Simulation summary

1. h-BN-like AlN with 33.3% Gd substitution on the cation sublattice, layers constrained to be planar, Al32Gd16N48 SQS supercell, one configuration, coherent with wurtzite (0001) at -2% biaxial strain: DFT-PBEsol (remark: the same calculation in HSE06 missed its lab check; 4f levels left out) calculated band gap (counting any defect levels) 1.70 eV
2. glassy InGaZnO4, Zn atom (bonded to 4 O at 1.89 to 2.01 Å) (the higher in coupling of 2 such), no defects, quench #6: LAK on r2SCAN geometries (remark: such values missed their lab check; a learned potential made the glass) quadrupole coupling C_Q of ⁶⁷Zn 29.3 MHz